Simulation summary

| compound | symmetry | system | method | result | experiment |
|---|---|---|---|---|---|
| LaOI | P4/nmm | temperature: 300 | Boltzmann equation in r2SCAN+D4 | mean lattice thermal conductivity at 300 K by the Boltzmann equation in r2SCAN 5.72 W/(m K) | - |
| ZrCl | R-3m | - | optB86b-vdW | energy of formation -1.5 eV/atom | formation enthalpy -63 kcal/mol (single crystal, 298.15 K) |